DFT results

## Cu2TcCl6 (R-3)
r²SCAN+rVV10 results
electron effective mass mn* (density of states): 4.1 m_e
electron effective density of states (Nc) at 300 K: 2.1e+20 per cm³
energy separation to the next conduction band of the same spin: 0.04 eV
effective hole mass: 9.3 m_e
hole DOS mass mdh: 17 m_e
effective density of states in the valence band at 300 K: 1.7e+21 per cm³